Calculated properties

Q: What does MACE-MPA-0+D3(BJ) (machine-learned potential) give for lanthanum yttrium sulfide (LaYS3) (space group P3m1)?
A: The lowest optical phonon frequency at Γ (imaginary shown as negative) is 74.22 cm-1.

Task: estimate the DFT (PBE) result for GeTiO3 (space group R-3).
Answer: lowest optical phonon frequency at Γ (imaginary shown as negative) 112.6 cm-1